Calculated properties

formula, symmetry, system, method, calculated smallest direct gap [eV]
Ba4SiGeS4Se4, "Pm, no. 6", +1.5% uniaxial strain along [010], HSE06, 3.176